neutral 180° domain wall in monolayer GeSe of the SnS type, at +4% strain along the armchair axis with the other axis held, started on a row with an upper metal, two walls per 6 cells by LDA (remark: not checked against measurements; the wall may be at a saddle, and functionals differ widely) => domain wall energy (negative if stripe domains are favored) 57.02 meV/Å, maximum polar displacement between domain walls normalized to the single-domain value 0.81
uncharged 180° domain wall in an SnS-type monolayer of Ge2STe (Ge and S above, Ge and Te below), started on a row with a lower metal, two walls per 6 cells by r2SCAN+rVV10 (remark: not checked against measurements; the wall may be at a saddle, and functionals differ widely) => domain wall energy (negative if stripe domains are favored) 122.32 meV/Å, maximum polar displacement between domain walls normalized to the single-domain value 0.96
an uncharged 180° domain wall in an SnS-type monolayer of Sn2SeTe (Sn and Se above, Sn and Te below), started on a row with a lower metal, two walls per 6 cells by LDA (remark: not checked against measurements; the walls overlap; the wall may be at a saddle, and functionals differ widely) => domain wall energy (negative if stripe domains are favored) 6.69 meV/Å, maximum polar displacement between domain walls normalized to the single-domain value 0.39